HSE06@PBE predicts that a two-dimensional crystal of ordered W0.5Mo0.5S0.5Se1.5 (Pmn21) (3 ML) has a calculated bandgap of 1.31 eV.